Computed values

At the vdW-DF2 level, BuNH2 adsorbed on TiN(111), with a full layer of O in the places of the next N (undissociated, 1.08 molecules/nm²) (remark: an idealized termination; a bond of the surface opens) shows a shortest bond from adsorbate N to surface Ti of 2.19 Å.